Calculated properties

Task: estimate the transition-state theory on optB88-vdW//r²SCAN+rVV10 (no better than guessing on published processes) result for the initial uptake of tetrakis(dimethylamido)hafnium after the inhibitor aniline (100 Pa; a layer with a one-molecule gap in each cell wherever it stays) on uncovered W(110) compared with hydroxyl-covered monoclinic ZrO$_{2}$($\bar{1}$11), bridging OH density 4.5 nm⁻² (precursor at 10 Pa) (remark: r2SCAN+rVV10 missed its lab check on sticking probabilities; first steps on ideal surfaces, not a film's selectivity; this approach missed its lab check on selectivity; uptake on W(110) may be too high).
Answer: log10 of the ratio of the uptake rate on W(110) to that on ZrO$_{2}$ at 150 °C 0.0